Calculated properties

Q: What does HSE06 give for ScIrCo4 intermetallic in No. 216?
A: The theoretical band gap is 0.00 eV.

Q: What does r2SCAN give for MoB3 in R-3m?
A: The density is 5.828 g/cm³, the mean distance to the nearest neighbour is 1.871 Å, the lattice constant a is 5.205 Å, the lattice constant c is 9.353 Å and the mean distance from the Mo site to its 12 nearest neighbours is 2.334 Å.